compound, space group, method, calculated band-gap energy [eV]
NaAlPb2O6, R3, DSH, 2.53